Compound	Space group	Theory	Formation energy [eV atom⁻¹]
rhombohedral CsVF3 (cesium vanadium fluoride)	R-3m	r2SCAN+U	-3.04